Compound & Symmetry & Functional & Result \\
\hline
LaAs2 & I41/amd & DFT-r2SCAN & As–As nearest-neighbor distance 2.51 Å; minimum lanthanum–arsenic bond distance d_min 3.08 Å \\
MgMn2(PO4)2 & C2/c, monoclinic & r2SCAN+U & minimum phosphorus–oxygen bond distance d_min 1.52 Å; minimum manganese–oxygen bond distance d_min 2.02 Å; minimum magnesium–oxygen bond distance d_min 2.08 Å \\
Fe5Se4 & I4/m & DFT-r2SCAN & Fe–Fe nearest-neighbor distance 2.45 Å; minimum iron–selenium bond distance d_min 2.49 Å \\
In2HfSe3 & P21/m & r2SCAN+rVV10 & minimum hafnium–selenium bond distance d_min 2.61 Å; minimum indium–selenium bond distance d_min 2.87 Å \\
Co3Si & Cmcm, orthorhombic & DFT-r2SCAN & minimum cobalt–silicon bond distance d_min 2.30 Å; Co–Co nearest-neighbor distance 2.37 Å \\
C12H9MnO3S & P21/m, monoclinic & r2SCAN+rVV10 & minimum hydrogen–carbon bond distance d_min 1.08 Å; minimum carbon–oxygen bond distance d_min 1.16 Å; C–C nearest-neighbor distance 1.39 Å; minimum carbon–sulfur bond distance d_min 1.71 Å; minimum manganese–carbon bond distance d_min 1.75 Å \\
SrPo(BO3)2 & R-3, rhombohedral & DFT-r2SCAN & minimum boron–oxygen bond distance d_min 1.38 Å; minimum polonium–oxygen bond distance d_min 2.24 Å; minimum strontium–oxygen bond distance d_min 2.53 Å \\
LaCeH2Te2 & P-6m2, hexagonal & DFT-r2SCAN & minimum cerium–hydrogen bond distance d_min 2.44 Å; minimum lanthanum–hydrogen bond distance d_min 2.44 Å; minimum cerium–tellurium bond distance d_min 3.27 Å \\
CeNp3O8 & Cmmm, orthorhombic & DFT-r2SCAN & minimum neptunium–oxygen bond distance d_min 2.34 Å; minimum cerium–oxygen bond distance d_min 2.36 Å \\
Tl4GaBr5 & I4/mmm, tetragonal & r2SCAN+rVV10 & minimum gallium–bromine bond distance d_min 3.06 Å; minimum thallium–bromine bond distance d_min 3.23 Å \\
YMgAgZn & F-43m, cubic & DFT-r2SCAN & minimum magnesium–silver bond distance d_min 2.98 Å; minimum yttrium–silver bond distance d_min 2.98 Å; minimum yttrium–zinc bond distance d_min 2.98 Å \\
Zr6Al2P & P-62m, hexagonal & DFT-r2SCAN & minimum zirconium–phosphorus bond distance d_min 2.67 Å; minimum zirconium–aluminum bond distance d_min 2.87 Å \\